Computed values

| Crystal | Symmetry | System | Method | Remark | Principal ¹⁷O hyperfine value (smallest in size) [MHz] | Principal ¹⁷O hyperfine value (middle in size) [MHz] | Principal ¹⁷O hyperfine value (largest in size) [MHz] | Core-polarization part of the isotropic ¹⁷O hyperfine coupling [MHz] |
|---|---|---|---|---|---|---|---|---|
| α-Al2O3 | #167 | defect pair of a substitutional Cl impurity at the O site and a substitutional Ge impurity at the Al site, charge +1, spin 1/2, about C1 symmetry, nucleus: O with 1 Ge at 1.83 Å and 3 Al at 1.85 to 2.02 Å, 1.83 Å from the atom with the most spin | HSE06 hybrid DFT | this charge is never the stable one | -90.3 | -90.5 | -148 | 14.2 |